O on N's site with added H near the interface of pseudomorphic Al0.25Ga0.75N on GaN(0001), 4.2 Å deep in GaN, interface 1, Ga-face (0001) GaN/Al0.25Ga0.75N | HSE06 hybrid DFT (remark: one site in one model; the passivant doesn't stay bonded at the defect; not checked against measurements) | E_b (>0 bound) vs. interstitial H at 5.3 Å in GaN, E_F = E_VBM(GaN) -0.36 eV | hydrogen binding energy (> 0 if bound) relative to the interstitial 5.3 Å within GaN, E_F at mid-gap of GaN -0.36 eV | energy to release H into an interstitial site 5.3 Å into GaN, Fermi level at the GaN conduction-band minimum 0.74 eV